AlAs (space group F-43m), recoiling Al atom, bonded to 4 As, 144-atom cell at 0 K, kicked along [1 1 0.17], 28° from pointing at a bonded neighbour, on a line that passes 0.5 Å from the Al atom 4.0 Å ahead
functional: r2SCAN molecular dynamics
remark: not checked against measurements
Ed (any lasting lattice damage): 16.4 eV
Ed (Frenkel defect, not necessarily of the primary knock-on atom): 16.4 eV

InGaAs2, As recoil, CuAu-ordered zinc blende structure, bonded to 2 Ga and 2 In, 144-atom cell at 0 K, kicked about 3° off [1-1-1], 66° from pointing at a bonded neighbour, on a line that passes 2.3 Å from the As atom 3.7 Å ahead
functional: r2SCAN molecular dynamics
remark: not checked against measurements
Ed (any lasting lattice damage): 10.4 eV
Ed (Frenkel defect, not necessarily of the primary knock-on atom): 10.4 eV

Si2N2O, recoiling Si atom, sinoite structure, axes c < b < a, bonded to 3 N and 1 O, 200-atom cell at 0 K, kicked about 3° off [100], 59° from pointing at a bonded neighbour, on a line that passes 1.5 Å from the N atom 0.9 Å ahead
functional: r2SCAN molecular dynamics
remark: this method missed its lab check in oxides; a lower window of damage may have been missed
Ed (any lasting lattice damage): 49.1 eV
Ed (Frenkel defect, not necessarily of the primary knock-on atom): 49.1 eV